Compound & Space group & Method & Maximum M$_2$ (longitudinal acoustic mode) [10⁻¹⁵ s³/kg] & Highest value of the Brillouin figure n⁷p²/(ρv) [10⁻⁹ m² s/kg] & Mean refractive index change per unit pressure [10⁻³ per GPa] & Highest photoelastic stress coefficient [per TPa] \\
\hline
Ca2ZrO4 & Pbam & r2SCAN+rVV10 & 0.50 & 41.1 & 1.54 & 3.20 \\